Calculated properties

[PBEsol on r²SCAN+rVV10 geometries] freestanding HfO2 membrane with (011) faces and 8 cation layers, derived from the polar oIII polymorph (Pca2_1), polar along c, each face carrying 2 × 2 F in place of 2 O per 37 Å² (remark: not checked against measurements; includes the effect of the field from its faces' net charge): excess energy normalised to surface area, averaged over both sides, taking the crystal and free HF and H2O at 0 K as zero = -0.181 J/m², relative energy (references: monoclinic P21/c bulk, free HF and free H2O, 0 K) = 7.6 meV per cation
[r²SCAN+rVV10] a free-standing (100) film of 8 cation layers cut from tetragonal (P42/nmc) ZrO2, indexed on a 3.6 × 3.6 × 5.2 Å cell, at +3% biaxial strain, bare (remark: not checked against measurements; the film left that phase as it relaxed, and what it became depends on the search): slab excess energy over the equally strained bulk, divided by the combined area of both faces = 1.559 J/m², energy with respect to strain-free monoclinic bulk (P21/c) = 593.4 meV per cation, absolute difference in E_vac between the top and bottom surfaces = 0.00 eV
[r²SCAN+rVV10] freestanding Hf0.5Zr0.5O2 membrane with (001) faces and 6 cation layers, derived from the polar oIII polymorph (Pca2_1), polar axis along c, alternating Hf/Zr layers, 1 OH⁻ added to the positive face and 1 H⁺ to the negative face per 1×2 cell (53 Å²) (remark: not checked against measurements; includes the effect of the field from its faces' net charge): slab energy in excess of the bulk crystal and free H2O at 0 K, divided by the total area of both surfaces = 1.761 J/m², energy with respect to the bulk monoclinic (P21/c) phase and isolated H2O at 0 K = 523.8 meV per cation